{"compound": "In3Pd4", "space_group": "#148", "method": "DFT (PBEsol)", "average DOS within approximately ±0.4 eV of the Fermi level [states/eV per atom]": 0.374}
{"compound": "Ba4Ir2O9", "space_group": "P-3m1", "system": "Se substituting for O (6-fold site), 1 in 18", "method": "DFT (PBEsol)", "average DOS within approximately ±0.4 eV of the Fermi level [states/eV per atom]": 0.547, "spin polarization near the Fermi level [%]": -2.44, "total spin moment per cell [Bohr magnetons]": 3.552, "maximum local spin moment [Bohr magnetons]": 0.787}
{"compound": "Zr6HfSc", "space_group": "#187", "system": "neutral Zr self-interstitial, 24-atom host supercell", "method": "HSE06 hybrid DFT", "average DOS within approximately ±0.4 eV of the Fermi level [states/eV per atom]": 0.749}
{"compound": "PtCoO2", "space_group": "R-3m", "system": "P substituting for O, 1 in 14", "method": "r2SCAN+rVV10", "average DOS within approximately ±0.4 eV of the Fermi level [states/eV per atom]": 0.348}
{"compound": "L12 trinickel silicide", "system": "Sb atom occupying a Si lattice site, 1/8 substitution", "method": "r2SCAN+rVV10", "average DOS within approximately ±0.4 eV of the Fermi level [states/eV per atom]": 0.573}
{"compound": "InCuO3", "space_group": "#160", "method": "DFT (PBEsol)", "average DOS within approximately ±0.4 eV of the Fermi level [states/eV per atom]": 0.405}
{"compound": "TiHf3S4Se4", "space_group": "#164", "system": "Cl atom occupying a S lattice site (site 2 of 2), 1/12 substitution", "method": "rVV10", "average DOS within approximately ±0.4 eV of the Fermi level [states/eV per atom]": 0.284}
{"compound": "Bi2Mg6N", "space_group": "#225", "system": "neutral Mg-on-Bi antisite, 36-atom host supercell", "method": "DFT (PBEsol)", "average DOS within approximately ±0.4 eV of the Fermi level [states/eV per atom]": 0.226}